formula; symmetry; theory; result
NpMo2O6; P4_2/mnm; r2SCAN+U; "number of electrons in occupied 6d states per Np atom 1.5; occupied Np 6d band center relative to the Fermi level -5.34 eV; number of electrons in occupied 5f states per Np atom 3.7; occupied Np 5f band center relative to the Fermi level -2.02 eV; number of electrons in occupied 4d states per Mo atom 3.8; occupied Mo 4d band center relative to the Fermi level -3.85 eV"
Y2NiAlO6; P2_1/c; HSE06; calculated electronic band gap 2.32 eV
C6H8O4; P-1; r2SCAN+rVV10; "stiffness coefficient c11 22.9 GPa; stiffness coefficient c12 9.1 GPa; stiffness coefficient c13 6.8 GPa; stiffness coefficient c22 40.9 GPa; stiffness coefficient c23 15.7 GPa; stiffness coefficient c33 28.4 GPa"
RbK3Au2Bi2; Pm; r2SCAN+rVV10; "average Bader charge of Rb 0.72 e; average Bader charge of K 0.75 e; average Bader charge of Au -0.70 e; average Bader charge of Bi -0.79 e"